PBEsol run on LaPt2Rh2Sm (space group Imm2) finished: longest distance from Sm to its first shell of neighbours = 3.322 Å
GW (G0W0@PBE) run on GeHfO8Si2 (space group Immm) finished: theoretical band gap = 4.74 eV
PBE run on Ga3N4Ti (space group Pm-3m) finished: formation energy = -0.30 eV/atom
r2SCAN run on MgZn4O5 (space group C2/m), -0.5% biaxial strain in the (001) plane finished: lowest optical phonon at the zone centre (negative if imaginary) = 128.8 cm⁻¹, mean electronic relative permittivity = 4.331, long-wavelength refractive index (mean over directions) = 2.081
PBE run on InPbSi (space group P6_3/mmc), 1.5 GPa finished: density of states within about 0.2 eV of the Fermi level = 0.446 states/eV per atom
PBEsol run on YSc2N3 (space group Immm) finished: shear modulus (Hill average) = 145.7 GPa, Young's modulus (Hill average) = 349.7 GPa, Poisson's ratio (Hill average) = 0.200, longitudinal speed of sound in a polycrystal = 8.826 km/s, transverse speed of sound in a polycrystal = 5.405 km/s, elastic Debye temperature = 770.6 K
PBE+D3(BJ) run on ordered W0.5Mo0.5S1.25Te0.75 (space group Cm), +1.5% biaxial strain parallel to (010) finished: theoretical band gap = 1.00 eV
PBE run on LiZn (space group R-3m), 3 GPa finished: density of states within about 0.2 eV of the Fermi level = 0.318 states/eV per atom, mean Fermi velocity = 9.874 10⁵ m/s
r2SCAN run on HgP2Ru (space group R3m), 1.5 GPa finished: volume = 20.4 Å³/atom
PBEsol run on ordered Ge0.1Si0.9 (space group I-4) finished: hole mass (harmonic mean over directions) = 0.208 m_e, shear modulus (Hill average) = 60.84 GPa, Young's modulus (Hill average) = 149.4 GPa, elastic constant C11 = 162.6 GPa, elastic constant C12 = 50.80 GPa
PBE+D3(BJ) run on BrMg2P (space group R3m) finished: lattice constant a = 4.237 Å, lattice constant c = 20.43 Å, density = 2.502 g/cm³, mean distance to the nearest neighbour = 2.482 Å
PBEsol run on Sn3Si7 (space group R3m) finished: formation energy = 0.13 eV/atom